- MnFeCrO₄ (#91): r2SCAN+U bulk modulus divided by modulus of rigidity 2.86, speed of sound (longitudinal) 7.34 km s⁻¹, transverse acoustic velocity 3.58 km s⁻¹, average sound velocity 4.03 km s⁻¹, θ_D 540 K, minimal lattice thermal conductivity (k_min) 1.6 W/m·K
- KInI₂ (#123): r2SCAN+rVV10 electron effective mass for density of states calculations 0.55 m₀, electron effective density of states (Nc) at 300 K 1e+19 cm⁻³, energy separation to the next conduction band 0.28 eV, valence-band hole effective mass 0.27 m₀, hole DOS effective mass 0.40 m₀, effective density of states in the valence band at 300 K 6.4e+18 cm⁻³
- RhPt₇Cu₄ (#164): r2SCAN bulk modulus K 233 GPa
- Zr₃GeN₂ (#194): r2SCAN mean atoms-in-molecules (AIM) basin volume for Zr 13.1 Å^3, mean atoms-in-molecules (AIM) basin volume for Ge 22.9 Å^3, mean atoms-in-molecules (AIM) basin volume for N 12.4 Å^3
- Sr₈La (#139): r2SCAN magnetization M 0.1 μB per atom
- IrPtGe2 (P21/m): r2SCAN ε″ (interband, 3 eV) 17, ε″ (interband, 5 eV) 12
- HoRh₃B₂ (#191): r2SCAN ε″ (interband, 0.5 eV) 44, ε″ (interband, 0.75 eV) 39, ε″ (interband, 1 eV) 27, ε″ (interband, 1.25 eV) 26, ε″ (interband, 1.5 eV) 26, ε″ (interband, 2 eV) 15
- Sr₂Sn₂AsP (#99), 119Sn Mössbauer spectrum: r2SCAN+rVV10 average isomer shift relative to CaSnO₃ or SnO₂ 2.35 mm/s
- Ba₅IrBr₅ (#12): r2SCAN+rVV10 theoretical smallest direct band-gap energy E_g,dir 0.34 eV, theoretical band-gap energy (incl. SOC) 0.23 eV
- Hg₂TeBr₃ (#14): r2SCAN+rVV10 average QTAIM charge of Hg 0.52 e, average QTAIM charge of Te 0.31 e, average QTAIM charge of Br -0.45 e
- Zr3PdPt2Ga2Al (Amm2): r2SCAN V/N 18 Å3/atom
- RaRuTeO₆ (#149): HSE06 theoretical band-gap energy 2.2 eV